According to r2SCAN, an O atom (neighbours Ga at 1.87 Å (which has 4 O), Ga at 1.88 Å (3 O), In at 2.12 Å (5 O); 3.14 Å from the defect) at an O vacancy holding one H (charge 0; as H on metal; the missing O was bonded to 1 Ga and 2 Zn; nearest metals Ga at 1.8 Å, Zn at 1.9 Å, Zn at 2.1 Å, Zn at 2.8 Å and Zn at 3.8 Å) in low-density amorphous structure of InGaZnO4 at 5.24 grams per cubic centimetre (remark: not checked against measurements; a learned potential made the glass; it may ionize in a larger cell; this form is never the stable one in HSE06) has a ¹⁷O a_iso of -44.1 MHz, a ¹⁷O hyperfine tensor eigenvalue closest to zero of -39.2 MHz, an intermediate-magnitude principal value of the ¹⁷O hyperfine tensor of -39.4 MHz and a ¹⁷O hyperfine principal value (largest in magnitude) of -53.7 MHz.